DFT (PBEsol) gives Cd3Mg2Se5 (R3m) (remark: doubtful) a mean electronic relative permittivity of 6.432 and a long-wavelength refractive index (mean over directions) of 2.536.